## CoPt (Pmma), at a pressure of 20 GPa
GGA-PBEsol results
lattice parameter a: 4.162 Å
b: 2.619 Å
length of lattice vector c: 4.445 Å
calculated density: 17.41 g/cm3
average nearest-neighbor distance: 2.523 Å
mean bond length between the Pt site and its 12 nearest neighbours: 2.585 Å
experimental value: CoPt (P4/mmm) at ambient pressure: density 15.5 g/cm³